Calculated properties

1. gaseous 1,2,4,5-C6H2F4, name: 1,2,4,5-tetrafluorobenzene: CCSD(T)//ωB97X-D3(BJ) (remark: not checked against measurements; the ion is at best metastable) first VDE of the corresponding monoanion 0.23 eV
2. gaseous PtHMe(cod), name: (1,5-cyclooctadiene)hydrido(methyl)platinum: B2GP-PLYP-D3(BJ)//ωB97X-D3(BJ) (remark: not checked against measurements; the ion is at best metastable) first VDE of the corresponding monoanion 0.20 eV
3. gaseous MoCl3(NCMe), name: (acetonitrile)trichloromolybdenum: PBE0-D3(BJ)//ωB97X-D3(BJ) (remark: not checked against measurements) vertical detachment energy (VDE) of the structurally rearranged anion 3.08 eV